## tetragonal BaAg2SiS4 in #121
r²SCAN results
atomic volume: 23.1 Å^3/atom

## monoclinic Cu2TiTa3O11 in #9, temperature: 300
r2SCAN+U results
remark: without scattering by spins
directionally averaged isotopically pure lattice thermal conductivity κ_lat at 300 K from the Boltzmann transport equation with r²SCAN+U: 1.95 W/(m K)